With HSE06, we obtain for ZnLaRu2Ge2 (P4mm) a calculated E_g of 0.0 eV. Calculations on BeZnSn2N4 (I-4) with PET-MAD-S 1.6+D3(BJ) (machine-learned potential) (remark: without LO-TO splitting) yield a top zone-centre optical mode of 679 cm⁻¹. Calculations on ZnMoO4 (P2/c) (-4.5% biaxial strain in the (100) plane, other dimensions held) with HSE06 yield a calculated smallest valence-to-conduction band gap at the same k-point of 3.789 eV, an E_strained − E_unstrained of 50.88 meV atom⁻¹ and a ⟨σ_∥⟩ (tension positive) of -18.40 GPa. When unstrained ZnMoO4 (wolframite, P2/c) is measured, the band gap is 3.22 eV. With PBEsol+DMFT, we obtain for nickel trialuminide (Cmcm) a largest paramagnetic-state d-shell local moment at long times of 0.000 μB, a largest instantaneous d-electron local moment of 0.948 μB and a quasiparticle mass enhancement of 1.044. With v2-sregTM, we obtain for Hf2MoCu (Fm-3m) a DOS within ~0.2 eV of E_F of 0.699 states/eV per atom and a Fermi velocity averaged over the Fermi surface of 4.108 10⁵ m/s. With PBEsol, we obtain for La2Ni8AlSi (Immm) a lowest q = 0 optical phonon frequency ν_opt (minus sign if imaginary) of 75.31 cm⁻¹. Calculations on Sb2S2Se (R-3m) with r²SCAN+D3(BJ) (remark: doubtful) yield a direction-averaged hole mass m_h (harmonic mean) of 0.806 m_e. Calculations on ordered Sc0.5In0.5N (P-3m1) with PBEsol yield an electron band mass of 0.38 m_e. With HSEsol, we obtain for NiAu2 (I4/mmm) a calculated E_g of 0.0 eV. With optB86b-vdW, we obtain for Sn2SSeTe2 (P3m1) (ε_biax = -2% in the (0001) plane) a DOS within ~0.2 eV of E_F of 0.382 states/eV per atom. Calculations on Ba2La4SO7 (R3m) (+1.5% biaxial strain in the (0001) plane) with DD-RSH-CAM yield a calculated E_g of 5.7 eV. With r²SCAN+rVV10, we obtain for VMnIrNi (Pmmm) (+2% uniaxial strain along [100]) (remark: doubtful) a DOS within ~0.2 eV of E_F of 0.772 states/eV per atom, a Fermi velocity averaged over the Fermi surface of 3.235 10⁵ m/s, a spin polarization ratio near the Fermi energy of -37.03 %, a largest local magnetic moment (spin contribution) of 3.387 μB, an E_strained − E_unstrained of 2.630 meV atom⁻¹ and a uniaxial stress (tension positive) of 3.326 GPa. Calculations on TaZnNi (P63/mmc) with HSE06 yield a calculated E_g of 0.0 eV. With WC, we obtain for Mg4Pt3AuGa2 (C2) a volume of 18 Å³ per atom. Calculations on ordered Sr1.5Ca0.5Ga (P4/mmm) with r²SCAN yield an electron-phonon resistivity at 300 K of 47 μΩ cm. Calculations on Fe2Co2Al (R-3m) with HSE06 yield a DOS within ~0.2 eV of E_F of 0.290 states/eV per atom, a spin polarization ratio near the Fermi energy of -14.09 %, a G_H of 104.4 GPa, a polycrystalline Young's modulus (Hill) of 253.2 GPa, a c11 of 313.1 GPa and a c12 of 81.89 GPa. With r²SCAN, we obtain for Cd2SO (P-4m2) a volume of 20 Å³ per atom. With HISS, we obtain for ZrZn5 (Cmmm) a DOS within ~0.2 eV of E_F of 0.297 states/eV per atom, a G_H of 56.64 GPa, a polycrystalline Young's modulus (Hill) of 141.8 GPa, a ν_H of 0.252, a longitudinal wave speed c_L in a polycrystal of 4.855 km/s and a shear sound speed (polycrystalline) of 2.797 km/s. Calculations on dicalcium cuprate (Immm) (ε_[001] = +0.5%, uniaxial) with r²SCAN yield a DOS within ~0.2 eV of E_F of 0.117 states/eV per atom, an E_strained − E_unstrained of 0.195 meV atom⁻¹ and a uniaxial stress (tension positive) of 1.059 GPa. Calculations on Ge5C (P21) (ε_[010] = +3%, uniaxial) with PET-MAD-S 1.6 (machine-learned potential) (remark: without LO-TO splitting) yield a top zone-centre optical mode of 543 cm⁻¹. Calculations on ordered Sc0.75Ga0.25N (I4/mmm) (at a pressure of 2.5 GPa) with HSE06 yield a calculated E_g of 1.6 eV. With r²SCAN, we obtain for Sr4SnP (P4/mmm) a phonon-limited basal-plane resistivity at 300 K of 58.85 μΩ cm, a phonon resistivity ρ_ph parallel to c at T = 300 K of 37.21 μΩ cm, an electron-phonon coupling strength λ of 0.191 and a conduction-electron mean free path at 300 K of 8.467 nm. With PBEsol, we obtain for K2CdGeSe4 (I-42m) an electron band mass of 0.44 m_e. Calculations on HfCuAg (I4mm) with AM05 yield a volume of 16 Å³ per atom. Calculations on MgBeH2F2 (C2) with rev-vdW-DF2 (remark: doubtful: it includes the strain energy of another functional's geometry) yield a mixing energy relative to BeHF and MgHF in the I212121 structure of -7.518 meV atom⁻¹. With r²SCAN, we obtain for Pd2RhAl (P4/mmm) a DOS within ~0.2 eV of E_F of 0.898 states/eV per atom and a Fermi velocity averaged over the Fermi surface of 3.884 10⁵ m/s. Calculations on Ra2SrCaBr8 (C2/m) (ε_[010] = +2%, uniaxial) with HSE06 yield a calculated E_g of 5.1 eV. Calculations on cristobalite-type PNO (I212121) (ε_biax = +1% in the (010) plane) with DD-r²SCANH yield a calculated smallest valence-to-conduction band gap at the same k-point of 8.960 eV. Calculations on La2AgAuIn2Ga4 (C2) (ε_biax = -0.8% in the (001) plane) with HSEsol+SOC yield a DOS within ~0.2 eV of E_F of 0.250 states/eV per atom. With r²SCAN, we obtain for LuInF4 (C2/c) a ΔE_f of -3.5 eV atom⁻¹. Calculations on Cs2K2BeSb2 (R-3m) with HSE06 yield a calculated smallest valence-to-conduction band gap at the same k-point of 1.511 eV. Calculations on ScZnGaSi (Pmmm) (fixed ScZnGaAl cell) with mBEEF (remark: doubtful) yield a Fermi velocity averaged over the Fermi surface of 6.395 10⁵ m/s.